With r2SCAN ΔSCF, we obtain for an O atom (of a hydroxyl; neighbours Zn at 2.06 Å (which has 4 O), In at 2.11 Å (5 O), Zn at 2.26 Å (5 O); H at 0.978 Å; 0.98 Å from the defect) at interstitial H (charge +1; as a hydroxyl; nearest metals Zn at 2.2 Å, Ga at 2.4 Å, Zn at 2.6 Å, Zn at 2.7 Å and In at 2.7 Å) in amorphous InGaZnO4 quenched at 270 K/ps (remark: a learned potential made the glass; without the cell's charged background, about 0.2 eV higher per unit of positive charge) a XPS chemical shift ΔEb of the O 1s level relative to its mean in the defect-free film of 1.24 eV.